Computed values

r²SCAN gives carbon trapped by the nickel vacancy in NiSi<sub>2</sub> (space group Fm-3m) (C at a site neighboring 4 Si) a C vibrational energy ħω (lowest of three modes, frozen host lattice) of 70 meV, a C LVM energy (middle of 3 modes, fixed host) of 70 meV and a highest of the three localised-mode energies of carbon (frozen host) of 90 meV.